r2SCAN gives Au5ZnBi in No. 123 an average imaginary part of the interband relative permittivity (800–2500 nm) of 70. r2SCAN gives PaNH2 in Pmmn a density of states effective mass for electrons of 4.3 mₑ, an effective density of states for electrons at T = 300 K of 2.2e+20 cm^-3, an energy separation to the next conduction band of 0.08 eV, a hole mass of 0.41 mₑ, a m*_DOS,h of 0.70 mₑ and a valence-band effective DOS at 300 K of 1.5e+19 cm^-3. HSE06 gives Tm3O4Cl in No. 63 (remark: 4f levels left out) a calculated minimum direct band gap of 5.74 eV. r2SCAN predicts that CsNaSeO4 in No. 173 has a hole effective mass along [001] of 7.0 mₑ. r2SCAN+U predicts that Ba2CaCuV2F14 in No. 15 has a valence-band separation E_v1 − E_v2 within the VBM spin channel of 0.00 eV and an absolute VBM↑–VBM↓ separation of 1.61 eV. r2SCAN predicts that La3Rh4Ga2 in C2/m has a La-5d N(E_F) per eV per La atom of 0.60, a La-4f N(E_F) per eV per La atom of 0.064, a Rh-4d N(E_F) per eV per Rh atom of 0.33, a Ga-4s N(E_F) per eV per Ga atom of 0.045 and a Ga-4p N(E_F) per eV per Ga atom of 0.49. r2SCAN+rVV10 predicts that Ba2Ca2BiSbO in I4mm has a mean Bader effective charge Q_B of Ba of 1.29 e, a mean Bader effective charge Q_B of Ca of 1.42 e, a mean Bader effective charge Q_B of Bi of -1.92 e, a mean Bader effective charge Q_B of Sb of -1.97 e and a mean Bader effective charge Q_B of O of -1.54 e. r2SCAN predicts that Y3Ag4Zn2 in Amm2 has a mean Bader effective charge Q_B of Y of 1.68 e, a mean Bader effective charge Q_B of Ag of -1.08 e and a mean Bader effective charge Q_B of Zn of -0.36 e. r2SCAN gives ZrMn2BC in No. 63 a centroid of the occupied C 2p PDOS (E_F = 0) of -4.19 eV. r2SCAN+rVV10 gives Y3PTe2 in C2/m an average imaginary part of the interband relative permittivity (800–2500 nm) of 9.2. r2SCAN+U predicts that Rb2NaPuOF5 in No. 107 has an absolute local spin moment on Pu including SOC of 3.14 μB and a total spin moment (SOC included) of 3.87 μB per formula unit. r2SCAN predicts that Mg6Ag2Zn in No. 71 has an ε_1 at 633 nm of -28 and an imaginary permittivity ε″ at 633 nm of 17. r2SCAN gives SrAlSi in No. 187 an unscreened intraband plasma energy of 3.73 eV, a smallest principal Drude plasma energy ħω_p of 2.78 eV, a lowest plasmon excitation energy of 12.65 eV, a solar absorptance of an opaque sample of 59 %, a daylight transmittance of a 10 nm film of 41 % and a width of the energy range where the principal components of Re ε differ in sign of 0.09 eV. r2SCAN+rVV10 gives C15H12MoN2O6 in No. 2 a convex hull distance ΔE_hull of 258 meV atom⁻¹, an E_coh of 5.25 eV atom⁻¹ and a density of 1.92 g cm⁻³. r2SCAN+rVV10 predicts that ordered Ba0.25Sr0.5Ca0.25Se in No. 10 has a density of states effective mass for electrons of 0.88 mₑ, an effective density of states for electrons at T = 300 K of 2.1e+19 cm^-3, an energy separation to the next conduction band of 0.01 eV, a hole mass of 0.83 mₑ, a m*_DOS,h of 1.2 mₑ and a valence-band effective DOS at 300 K of 3.4e+19 cm^-3. r2SCAN predicts that ScMgPdIn in No. 216 has a colour parameter L* of 75, an a* coordinate in CIELAB color space of 5, a CIELAB b* (+ yellow, − blue) of 14 and a CIELAB chroma C* of 15. r2SCAN gives AuZn in P213 a C_abs/V of a small sphere in water (400–700 nm) of 12 μm²/μm³ and a C_abs/V of a small sphere in water (700–1350 nm) of 2.9 μm²/μm³. r2SCAN predicts that Dy3SnC in No. 221 has an interband contribution to ε_2 at 0.5 eV of 0.04, an interband contribution to ε_2 at 0.75 eV of 2.0, an interband contribution to ε_2 at 1 eV of 8.5, an interband contribution to ε_2 at 1.25 eV of 17, an interband contribution to ε_2 at 1.5 eV of 18 and an interband contribution to ε_2 at 2 eV of 19. r2SCAN gives VMoPt2 in No. 65 a Drude plasma energy ħΩ_p of 4.38 eV, a square root of the mean-square Fermi velocity of 3.71 ×10⁵ m/s, a bulk resistivity × electron mean free path of 11.4 ×10⁻¹⁶ Ω m², a minimum plasma frequency of 4.13 eV, a maximum plasma energy ħω_p of 4.65 eV and an electrical resistivity times electron mean free path (ρ·λ) for transport along the best axis of 9.64 ×10⁻¹⁶ Ω m². r2SCAN gives ordered Na0.5Li0.5TaSe2 in No. 164 an enthalpy of formation of -1.12 eV atom⁻¹. r2SCAN+rVV10 predicts that Tl3CmS3 in No. 11 has a valence-band separation E_v1 − E_v2 within the VBM spin channel of 0.14 eV. r2SCAN+rVV10 gives Ho5Sb3 in No. 193 a bulk modulus B of 76 GPa. r2SCAN predicts that Pr2PuN4 in No. 55 has an effective mass of electrons along the crystallographic c axis of 0.90 mₑ and an electron effective mass along b of 7.5 mₑ. HSE06 predicts that Y3In3HfTe8 in No. 166 has a calculated electronic band gap E_g with SOC included of 0.00 eV.